DFT results

Ca2TaMoO6 in P2_1/c
functional: r2SCAN+U
E_form: -3.10 eV/atom

Ca2GaGeN in P2_1/m
functional: r²SCAN
E_form: -0.75 eV/atom

Cu3SiO4 in Cmme
functional: r2SCAN+U
E_form: -1.51 eV/atom

O3-NaScO2
functional: r²SCAN
E_form: -3.11 eV/atom

InGaS3 in Cmc2_1
functional: HSE06+D3
E_form: -0.78 eV/atom

fcc Ir in Fm-3m
functional: r²SCAN
E_form: 0.00 eV/atom

Y3Co in Pnma, spin-unpolarized
functional: r²SCAN
E_form: -0.03 eV/atom

Cu2GaBO4 in I-4
functional: r²SCAN
E_form: -1.49 eV/atom